An F atom (bonded to Ti of the surface; one of 3 alike) of reacted SF4 (split into FS (on Ti) and 3 × F (on Ti)) on clean TiN(100) slab (at a coverage of 0.86/nm²) was studied in r²SCAN+rVV10 (remark: other products may be lower), where its F(adsorbate)-Ti(surface) bond distance equals 1.79 Å and its vertical position with respect to the top non-H surface atom prior to adsorption equals 1.9 Å.